Compound, Symmetry, Theory, Remark, Formation energy from the elements [eV atom⁻¹]
hexagonal In1 O9 W3, "P6mm, no. 183", optB88-vdW, doubtful: it includes the strain energy of another functional's geometry, -2.31
tetragonal Ag3 Al3 Co2, "P4/mmm, no. 123", PET-OMat-S (machine-learned potential), -, -0.08